monoclinic Na₄Pt₂S₂TeSe in Cm by HSE06 → ΔH_f -0.9 eV per atom